First-principles data

compound & system & theory & remark & transition-state energy (relative to the separated reactants) [eV] & activation barrier (from the adsorbed state) [eV] & shift of the transition-state energy by the inhibitor (inhibited less uninhibited surface, each at its best site) [eV] & reaction energy (from the separated reactants to the adsorbed products) [eV] & reaction energy (from the separated reactants to the separated products) [eV] \\
\hline
a-SiO2 (4.1 OH/nm²) & reaction O-H* + Hf(NO3)4 → O-Hf(NO3)3* + HNO3 at a full inhibitor layer of (dimethylamino)trimethylsilane (bound by SiMe3(NMe2) + H* → SiC3H9* + C2H7N; 2.8 per nm²), less one molecule per cell,, 1.45 nm² periodic slab model & ωB97M-V//r2SCAN+rVV10 & not checked against measurements; one patch of a glass that a learned potential made; the slab has a lower form & -0.69 & 0.39 & -0.13 & -0.75 & 0.09 \\